Computed values

At the HSE06+D3 level, SnPtSSe3 (space group Cm) shows an atomic volume of 23 Å³/atom.